Calculated properties

[r2SCAN] Ti impurity in the Σ17 (410)/[001] symmetrical tilt grain boundary of fcc Cu, preferred segregation site, areal solute density 1/0.79 nm⁻²: shortest Ti-Cu distance from the solute = 2.65 Å, Bader charge of the Ti solute = 1.43 e, Hirshfeld magnetic moment of the Ti solute = 0.66 μB, Voronoi volume of the Ti solute = 15.0 Å³